Computed values

crystal & symmetry & method & result \\
\hline
CsMnP4O12 & P21 & r2SCAN+U & local magnetic moment on Mn 3.36 Bohr magnetons \\
rubidium potassium neptunium sulfide Rb$_2$K$_3$NpS$_6$ & C2/m, #12 & r2SCAN+rVV10 & mean atoms-in-molecules (AIM) basin volume for Rb 27.6 Å^3; mean atoms-in-molecules (AIM) basin volume for K 22.9 Å^3; mean atoms-in-molecules (AIM) basin volume for Np 16.8 Å^3; mean atoms-in-molecules (AIM) basin volume for S 36.2 Å^3 \\
Sc-Zr-In compound Sc$_2$Zr$_5$In & Amm2, #38 & r2SCAN meta-GGA & ε$_2$^inter(3 eV) 16; ε$_2$^inter(5 eV) 7.6 \\
vanadium palladium silicide VPdSi & Pnma, #62 & r2SCAN meta-GGA & T$_{ord}$ (mean field) 916 K; θ$_{CW}$ -1170 K; magnon band width 242 meV; speed of the fastest magnons 89 km s⁻¹ \\